DFT results

pyridine adsorbed on bare α-Al2O3(0001), coverage 0.73 × 10¹⁴ cm⁻², molecular state
functional: r2SCAN+rVV10
closest bonding distance of adsorbate N to surface Al: 1.95 Å